Computed values

[DFT (r2SCAN)] scandium palladium phosphide (ScPdP) (Pnma, No. 62): density of states at the Fermi level = 0.034 per eV per atom
[DFT (r2SCAN)] lanthanum palladium gallium silicide (La2Pd3Ga4Si) (P-4m2, No. 115): density of states at the Fermi level = 0.56 per eV per atom